Computed values

At the PBEsol on r2SCAN geometries level, the recoil ejection of HF from the surface of rearranged form of amorphous HfO2 with F, then modified (added HF: 5.0 per nm²) (recoil group: whole HF, direction: outward normal, surface attachment: 1 F-Hf bond, depth of group's F below highest atom: 2.49 Å, cell: 1.19 nm², temperature: 0 K) (remark: not checked against measurements; a learned potential made the glass) shows an energy to remove a neutral HF fragment to infinity without any relaxation of 1.77 eV.

At the r2SCAN+rVV10 on r2SCAN geometries level, the recoil ejection of F from the surface of Cl-terminated Si(111) (initially one Cl per surface Si) with 2.6 Cl atoms per nm² replaced by F (1.15 nm² slab at 0 K, F launched along the outward normal from 0.45 Å below the top atom, 1 bond to substrate Si) (remark: the same calculation in r2SCAN missed its lab check on differences between elements' cohesive energies) shows a single-point removal energy of neutral F with no geometry optimization of 5.79 eV.